compound, symmetry, functional, remark, result
ordered Zn0.5Cd0.5Te, "P-4m2, no. 115", DFT-r2SCAN, without LO-TO splitting, ω_max(Γ) 169 cm^-1
Ba2PbSnF8, P4mm, PET-MAD-S 1.6+D3(BJ) (machine-learned potential), without LO-TO splitting, ω_max(Γ) 475 cm^-1
TiV2WN4, "Pmm2, no. 25", GFN1-xTB (tight binding), -, cell volume per atom 8.1 Å3/atom
B20 cobalt monosilicide, -, RPBE, -, cell volume per atom 11.1 Å3/atom